Simulation summary

Ti$_{4}$AuAsO$_{2}$ (P$\bar{6}$m2, No. 187) / OFR2 (remark: doubtful: it includes the strain energy of another functional's geometry) / E$_{f}$ -1.5 eV atom⁻¹
TiTaSi$_{2}$ (Immm, No. 71) / OFR2 (remark: doubtful: it includes the strain energy of another functional's geometry) / E$_{f}$ -0.4 eV atom⁻¹
Ta$_{2}$V$_{4}$C$_{3}$N$_{3}$ (P3m1, No. 156) / MACE-MPA-0 (machine-learned potential) / E$_{f}$ -0.7 eV atom⁻¹
Sc$_{2}$TeSe (R3m, No. 160) / r2SCAN-L / E$_{f}$ -1.5 eV atom⁻¹
Ba$_{2}$MgCdAu$_{4}$Zn$_{4}$ (C2/m, No. 12) / vdW-DF2 (remark: doubtful: it includes the strain energy of another functional's geometry) / E$_{f}$ -0.5 eV atom⁻¹
SnGe6C (Pm) / DFT-PBEsol / E$_{f}$ 0.3 eV atom⁻¹
Zn$_{2}$GaAl$_{2}$ (P2/m, No. 10) / DFT-PBEsol (remark: doubtful: it relaxed to a cell whose proportions differ from the given one's by over 8%) / E$_{f}$ 0.1 eV atom⁻¹
SrZnSbH (P3m1, No. 156) / DFT-HSE06 / E$_{f}$ -0.7 eV atom⁻¹
GaAlB$_{2}$N$_{4}$ (Pm, No. 6) / DFT-HSE06 / E$_{f}$ -0.9 eV atom⁻¹
MgCdS2 (Cm) / DFT-HSE06 / E$_{f}$ -1.2 eV atom⁻¹
Rb$_{2}$Ra$_{2}$O$_{3}$ (C2/m, No. 12) / vdW-DF2 / E$_{f}$ -2.1 eV atom⁻¹
GeBiTe$_{2}$Se (C2, No. 5) / rVV10 / E$_{f}$ -0.2 eV atom⁻¹
BeHgS$_{2}$ (Pmc2$_{1}$, No. 26) / optPBE-vdW / E$_{f}$ -0.6 eV atom⁻¹
In$_{4}$GaAs$_{2}$Sb$_{3}$ (R3m, No. 160) / DFT (LDA) / E$_{f}$ -0.1 eV atom⁻¹
NaRhF6 (R-3) / SevenNet-0 (machine-learned potential) (remark: doubtful: it relaxed to a cell whose proportions differ from the given one's by over 8%) / E$_{f}$ -1.8 eV atom⁻¹
HfGe$_{2}$SiO$_{8}$ (I$\bar{4}$m2, No. 119) / DFT-PBEsol / E$_{f}$ -2.2 eV atom⁻¹
PtNi$_{3}$ (R$\bar{3}$m, No. 166) / DFT-PBEsol / E$_{f}$ 0.0 eV atom⁻¹
AuInSn$_{2}$ (P4mm, No. 99) / DFT-r2SCAN / E$_{f}$ 0.1 eV atom⁻¹
K$_{4}$TlF$_{5}$ (I4, No. 79) / DFT-r2SCAN / E$_{f}$ -2.7 eV atom⁻¹
Ag$_{3}$NbSe$_{2}$Te$_{2}$ (Cmm2, No. 35) / SevenNet-0 (machine-learned potential) / E$_{f}$ -0.3 eV atom⁻¹
LiCa2NS (P4/mmm) / PET-OMat-S (machine-learned potential) / E$_{f}$ -1.3 eV atom⁻¹
Ta$_{2}$ZnAl (Amm2, No. 38) / r2SCAN+SOC / E$_{f}$ -0.2 eV atom⁻¹
YNiSb (F-43m) / PET-OMat-S (machine-learned potential) / E$_{f}$ -0.9 eV atom⁻¹
K$_{2}$CdSnO$_{4}$ (I$\bar{4}$, No. 82) / MACE-MPA-0 (machine-learned potential) (remark: doubtful: it relaxed to a cell whose proportions differ from the given one's by over 8%) / E$_{f}$ -1.6 eV atom⁻¹